DFT results

CoCrCl6, freestanding sheet, uniaxially strained by +1% along a shortest lattice vector by LDA → E_vac − E_CBM 5.5 eV
PtPdS4, freestanding sheet by PBE0@PBE → E_vac − E_CBM 4.7 eV
HfS3 (hafnium trisulfide), freestanding sheet by HSE06 → E_vac − E_CBM 4.6 eV
CdH2O2, freestanding sheet by HSE06@PBE → E_vac − E_CBM 2.0 eV
GeS (germanium monosulfide), freestanding sheet by PBE → E_vac − E_CBM 3.3 eV
Bi2OSe2, sheet, on the lattice of Bi2OS2 by HSE06@PBE → E_vac − E_CBM 3.9 eV
Mo2SSe3, freestanding sheet, uniaxially strained by -1.5% along a shortest lattice vector by HSE06@PBE (remark: doubtful) → E_vac − E_CBM 3.3 eV
WMoS4, freestanding sheet, uniaxially strained in-plane by -0.75%, normal to a shortest lattice vector by PBE → E_vac − E_CBM 4.1 eV
MnBi2S4, freestanding sheet by AM05 → E_vac − E_CBM 4.5 eV
CdCl2 (cadmium chloride), freestanding sheet by PBE → E_vac − E_CBM 4.1 eV
In8Te2Se5S, freestanding sheet, uniaxially strained in-plane by -3%, normal to a shortest lattice vector by HSE06@PBE → E_vac − E_CBM 3.9 eV
GaTe (gallium telluride), freestanding sheet, biaxially strained in plane by -1% by PBE0@PBE → E_vac − E_CBM 2.8 eV
ZnHgBr4, freestanding sheet, biaxially strained in plane by +1.2% by PBE+D4 → E_vac − E_CBM 4.8 eV
W2Mo2S7Se, sheet by HSE06 (remark: doubtful) → E_vac − E_CBM 3.8 eV
BiSbS3, freestanding sheet by LDA (remark: doubtful) → E_vac − E_CBM 5.3 eV
CrPSe4, freestanding sheet by PBE → E_vac − E_CBM 5.0 eV